Calculated properties

Within PET-OMAD-S (machine-learned potential), cubic Cr2Ir (Fd-3m) (+1% (001) biaxial strain) is found to have an E_strain of 3.071 meV/atom and a direction-averaged in-plane stress σip (positive for tension) of 4.121 GPa.
Within PBEsol, hexagonal TaAl2C2 (P63/mmc) is found to have a mass density of 7.035 g/cm³, a ⟨dNN⟩ of 2.084 Å, an a-axis lattice constant of 3.109 Å, a c lattice constant of 14.60 Å and a ⟨dNN⟩ (Al site, 3-fold coordination) of 2.040 Å.